DFT results

With the study of adsorption in HSE06 (starting from r²SCAN+rVV10's structures), we obtain for CaHg2Te3(010) (No. 9) an energy of sulfur adsorption with the Heyd–Scuseria–Ernzerhof (HSE06) functional of 0.24 eV.
With r²SCANh, we obtain for Cd8Ge4P16Sn3Zr (No. 82) a cell volume per atom of 24 Å^3/atom.
With hybrid DFT (HSE06), we obtain for CaO6SnTi2 (No. 38) a HSE06 minimum same-k energy spacing from the lowest conduction band to the next near the conduction band minimum (up to 5 eV) of 1.05 eV.
Calculations on neutral V_Fe in Fe5Si (No. 164) (in the iron-rich limit) with DFT (r2SCAN) yield a ΔE_f of 1.3 eV.
With DFT (r2SCAN), we obtain for Sb16Si7TiZn8(211) (No. 82) (remark: may be polar) a surface energy per unit area of 0.7 J/m^2.
Calculations on a dilute In solute in Co7NiSi16 (No. 225) with DFT (r2SCAN) yield an indium heat of solution of 1.72 eV, an In dissolution enthalpy under solute-saturated conditions of 1.72 eV and a misfit volume of In of 10.6 Å3.
Calculations on GeN3Ti4 (No. 194) with r²SCAN+rVV10 yield a magnetization M of 0.0 μ_B/atom.
Calculations on the (001) surface of Ba7TiW8O32 (I-4) with DFT (r2SCAN) yield a surface energy per unit area of 0.4 J/m^2.
Calculations on TiZn(100) (No. 227) with DFT (r2SCAN) yield a surface energy per unit area of 1.8 J/m^2.
Calculations on the (001) surface of SrCu9Si4 (I4/mcm) with DFT (r2SCAN) (remark: on (001), next to Cu) yield a H2 dissociation barrier relative to the adsorbed molecule at the r2SCAN level of 0.56 eV, a DFT-r2SCAN reaction barrier for H2 dissociation starting from the free molecule and clean surface of 0.477 eV and an E_TS for H2 dissociation in r2SCAN of 0.48 eV.
With r²SCAN+rVV10, we obtain for ZnInGaO4 (indium gallium zinc oxide) (No. 11) a shear modulus of 59 GPa and a modulus of elasticity of 160 GPa.
With DFT (r2SCAN), we obtain for Au3Ca3In (No. 63) a shear modulus of 21 GPa and a modulus of elasticity of 55 GPa.